{"formula": "KNaP2Th", "sg": "P-3m1", "xc": "r²SCAN+rVV10", "density [g/cm³]": 4.28, "cohesive energy [eV/atom]": 4.04}
{"formula": "Ga3Rh", "sg": "Cmcm", "case": "(010)-oriented surface", "xc": "learned potential, on a structure that it relaxed and DFT didn't", "adsorption energy of H by a learned potential, which relaxed the structure [eV]": -0.25, "adsorption energy of O by a learned potential, which relaxed the structure [eV]": 0.09, "adsorption energy of H less that of O by a learned potential, which relaxed the structure [eV]": -0.33}